Computed values

formula  theory  cohesive energy [eV per atom]
fluorite EuF₂  r2SCAN meta-GGA  5.40